Calculated properties

monoclinic Mo$_{2}$SSe$_{2}$Te in C2/m, monoclinic, freestanding sheet, 2 monolayers
functional: HSEsol
IP: 6.09 eV

tetragonal lithium gallate (LiGaO$_{2}$) in I$\bar{4}$2d, tetragonal, (110) surface, t$_{film}$ = 4.7 Å
functional: r2SCAN+D3(BJ)-ATM
IP: 6.13 eV

hexagonal CmCl$_{3}$(0001) slab in P6$_{3}$/m, hexagonal, t$_{film}$ = 6.2 Å
functional: DFT-r2SCAN
IP: 7.09 eV

At, Te substituting for At in a sheet, 1 in 32
functional: DFT (LDA)
IP: 6.05 eV

orthorhombic Al$_{2}$As$_{3}$Ga(100) slab in Pmn2$_{1}$, orthorhombic, t$_{film}$ = 4.0 Å
functional: TASK
IP: 5.85 eV

tetragonal holmium phosphate (HoPO$_{4}$) in I4$_{1}$/amd, tetragonal, (110) surface, t$_{film}$ = 7.3 Å
functional: DFT-HSE06
remark: doubtful
IP: 8.57 eV

trigonal HfLaO$_{6}$Sb(11$\bar{2}$0) slab in P312, trigonal, t$_{film}$ = 10.8 Å
functional: DFT-PBEsol
IP: 6.84 eV

rhombohedral Al$_{2}$N$_{4}$ScY(11$\bar{2}$0) slab in R3m, rhombohedral, t$_{film}$ = 6.2 Å
functional: DFT-HSE06
IP: 4.36 eV

Ge2ZrF8 in C2/m, sheet, 1 layer
functional: r2SCAN+rVV10
IP: 7.30 eV

monoclinic Ge$_{2}$Si$_{3}$Sn(010) slab in Cm, monoclinic, H-capped slab of thickness 6.0 Å
functional: DFT (LDA)
IP: 4.69 eV

orthorhombic Ag$_{2}$GeHgS$_{2}$Se$_{2}$(110) slab in Fmm2, orthorhombic, t$_{film}$ = 11.5 Å
functional: DFT-r2SCAN
IP: 6.17 eV

hexagonal AuO$_{2}$Rh(10$\bar{1}$0) slab in P6$_{3}$/mmc, hexagonal, t$_{film}$ = 8.0 Å
functional: r2SCAN+D3(BJ)
IP: 4.94 eV

monoclinic As$_{4}$Ga$_{2}$In$_{3}$Sb(010) slab in Cm, monoclinic, t$_{film}$ = 6.4 Å
functional: DFT-PBEsol
IP: 4.92 eV

monoclinic HfMg$_{2}$O$_{4}$(110) slab in C2/m, monoclinic, t$_{film}$ = 12.6 Å
functional: DFT-PBEsol
IP: 5.62 eV

ZrSn4S2Se8 in Cm, sheet, 1 layer
functional: r2SCAN+D3(BJ)
IP: 6.21 eV

Ge2STe in P21/m, (100) surface, 17.3 Å film
functional: DFT-r2SCAN
IP: 4.65 eV

tetragonal AlInN$_{4}$Sc$_{2}$(110) slab in P4mm, tetragonal, t$_{film}$ = 4.5 Å
functional: DFT-PBEsol
IP: 4.04 eV

tetragonal SiSn(001) slab in P4$_{3}$22, tetragonal, H-capped slab of thickness 11.9 Å
functional: DFT-PBEsol
IP: 4.79 eV

Mo₂SSeTe₂ in Cm, No. 8, isolated sheet, thickness of 2 layers
functional: rVV10
remark: doubtful
IP: 5.15 eV

orthorhombic O$_{5}$Si$_{2}$Zn(001) slab in Cmcm, orthorhombic, t$_{film}$ = 4.9 Å
functional: DFT (LDA)
IP: 7.39 eV

monoclinic I$_{2}$Pb$_{3}$S$_{2}$(001) slab in C2/m, monoclinic, t$_{film}$ = 16.2 Å
functional: DFT-PBEsol
IP: 5.36 eV

rhombohedral CdK$_{2}$P$_{2}$Rb$_{2}$(11$\bar{2}$0) slab in R$\bar{3}$m, rhombohedral, t$_{film}$ = 8.7 Å
functional: DFT-HSE06
IP: 3.01 eV

CaCl$_{2}$O$_{2}$Pb$_{2}$, freestanding sheet
functional: r2SCAN+rVV10
IP: 6.41 eV

orthorhombic HgSe$_{2}$Tl$_{2}$(010) slab in Pbam, orthorhombic, t$_{film}$ = 22.8 Å
functional: DFT-PBEsol
IP: 5.09 eV